Task: estimate the transition-state theory on HSE06-D3(BJ)//r2SCAN+rVV10 result for Mo(CO)6 adsorbed on a full inhibitor layer of trichloro(propyl)silane (bound by Si(nPr)Cl3 + H* → SiC3H7Cl2* + HCl; 2.6 per nm²), less one molecule per cell, on a-Si3N4 slab terminated by NH2 (4.3 nm⁻²) and NH (4.3 nm⁻²) (simulation cell cross-section 1.16 nm²) (remark: not checked against measurements; one patch of a glass that a learned potential made; the slab has a lower form; with estimated vibrations).
Answer: Arrhenius activation energy of molecular desorption (250 °C) 0.47 eV, log10 of the rate constant of molecular desorption in s⁻¹ (150 °C) 10.8, log10 of the rate constant of molecular desorption in s⁻¹ (250 °C) 11.9 and log10 of the rate constant of molecular desorption in s⁻¹ (350 °C) 12.6

Task: estimate the transition-state theory on ωB97M-V//r2SCAN+rVV10 result for trimethylaluminium adsorbed on a full inhibitor layer of bis(dimethylamino)dimethylsilane (bound by SiMe2(NMe2)2 + H* → SiC4H12N* + C2H7N; 1.8 per nm²), less one molecule per cell, on amorphous Al2O3 with 7.2 OH/nm² (simulation cell cross-section 1.11 nm²) (remark: not checked against measurements; one patch of a glass that a learned potential made; the slab has a lower form; with estimated vibrations).
Answer: Arrhenius activation energy of molecular desorption (250 °C) 1.73 eV, log10 of the rate constant of molecular desorption in s⁻¹ (150 °C) -1.1, log10 of the rate constant of molecular desorption in s⁻¹ (250 °C) 2.8 and log10 of the rate constant of molecular desorption in s⁻¹ (350 °C) 5.5

Task: estimate the transition-state theory on r2SCAN+rVV10 result for bis(ethylcyclopentadienyl)ruthenium adsorbed on a full inhibitor layer of trimethoxy(propyl)silane (bound by Si(nPr)(OMe)3 + H* → SiC5H13O2* + CH4O; 2.8 per nm²) on amorphous SiO2 with 4.1 OH/nm² (simulation cell cross-section 1.45 nm²) (remark: not checked against measurements; one patch of a glass that a learned potential made; the slab has a lower form; with estimated vibrations).
Answer: Arrhenius activation energy of molecular desorption (250 °C) 0.55 eV, log10 of the prefactor of molecular desorption in s⁻¹ (250 °C) 18.2, log10 of the rate constant of molecular desorption in s⁻¹ (150 °C) 11.7 and log10 of the rate constant of molecular desorption in s⁻¹ (250 °C) 13.0

Q: What does transition-state theory on optB88-vdW//r2SCAN+rVV10 give for MoOF4 adsorbed on a full inhibitor layer of (dimethylamino)trimethylsilane (bound by SiMe3(NMe2) → SiC5H14N* + ½ H2; 2.0 per nm²) on bare W(110) (1.48 nm² cell) (remark: not checked against measurements; with estimated vibrations)?
A: The Arrhenius activation energy of molecular desorption (400 °C) is 1.60 eV, the log10 of the rate constant of molecular desorption in s⁻¹ (250 °C) is 3.1, the log10 of the rate constant of molecular desorption in s⁻¹ (400 °C) is 6.5 and the log10 of the rate constant of molecular desorption in s⁻¹ (550 °C) is 8.7.

Task: estimate the transition-state theory on HSE06-D3(BJ)//r2SCAN+rVV10 result for tetrakis(tert-butoxo)hafnium adsorbed on a full inhibitor layer of butylphosphonic acid (bound by BuPO3H2 + OH* → PC4H10O3* + H2O; 3.3 per nm²), less one molecule per cell, on amorphous HfO2 with 6.7 OH/nm² (simulation cell cross-section 1.19 nm²) (remark: not checked against measurements; crowded by its periodic images; one patch of a glass that a learned potential made; with estimated vibrations).
Answer: Arrhenius activation energy of molecular desorption (250 °C) 1.21 eV, log10 of the rate constant of molecular desorption in s⁻¹ (150 °C) 6.4, log10 of the rate constant of molecular desorption in s⁻¹ (250 °C) 9.2 and log10 of the rate constant of molecular desorption in s⁻¹ (350 °C) 11.0

Task: estimate the transition-state theory on optB88-vdW//r2SCAN+rVV10 result for tetrakis(dimethylamido)hafnium adsorbed on Ru(0001), with a quarter layer of O in hcp hollows (2×2) (1.01 nm² cell) (remark: not checked against measurements; crowded by its periodic images).
Answer: Arrhenius activation energy of molecular desorption (250 °C) 2.72 eV, log10 of the rate constant of molecular desorption in s⁻¹ (150 °C) -8.7, log10 of the rate constant of molecular desorption in s⁻¹ (250 °C) -2.4, log10 of the rate constant of molecular desorption in s⁻¹ (350 °C) 1.8 and log10 of the rate constant of molecular desorption in s⁻¹ (450 °C) 4.8

Task: estimate the transition-state theory on rev-vdW-DF2//r2SCAN+rVV10 result for MoCl5 adsorbed on a full inhibitor layer of 1-hexyne (bound by BuCCH → C6H9* + ½ H2; 5.9 per nm²) on pristine Mo(110) (simulation cell cross-section 1.54 nm²) (remark: not checked against measurements; the adsorbed precursor is ionized, so this holds only at about one per cell; with estimated vibrations).
Answer: Arrhenius activation energy of molecular desorption (400 °C) 0.77 eV, log10 of the rate constant of molecular desorption in s⁻¹ (250 °C) 9.4, log10 of the rate constant of molecular desorption in s⁻¹ (400 °C) 11.1 and log10 of the rate constant of molecular desorption in s⁻¹ (550 °C) 12.1

Task: estimate the transition-state theory on optB88-vdW//r2SCAN+rVV10 result for tetrakis(dimethylamido)hafnium adsorbed on a full inhibitor layer of ethanethiol (bound by EtSH → C2H5S* + ½ H2; 6.1 per nm²), less one molecule per cell, on pristine Cu(111) (simulation cell cross-section 1.48 nm²) (remark: not checked against measurements; with estimated vibrations).
Answer: Arrhenius activation energy of molecular desorption (250 °C) 0.84 eV, log10 of the rate constant of molecular desorption in s⁻¹ (150 °C) 9.0, log10 of the rate constant of molecular desorption in s⁻¹ (250 °C) 11.0 and log10 of the rate constant of molecular desorption in s⁻¹ (350 °C) 12.3

Task: estimate the transition-state theory on HSE06-D3(BJ)//r2SCAN+rVV10 result for Hf(NO3)4 adsorbed on hydroxylated m-ZrO2(-111) surface (4.5 bridging OH/nm²) (simulation cell cross-section 1.33 nm²) (remark: not checked against measurements; includes a rearrangement of the surface; the adsorbed molecule has a nearly broken bond).
Answer: Arrhenius activation energy of molecular desorption (250 °C) 3.73 eV, log10 of the rate constant of molecular desorption in s⁻¹ (150 °C) -24.6, log10 of the rate constant of molecular desorption in s⁻¹ (250 °C) -16.1, log10 of the rate constant of molecular desorption in s⁻¹ (350 °C) -10.3 and log10 of the rate constant of molecular desorption in s⁻¹ (450 °C) -6.2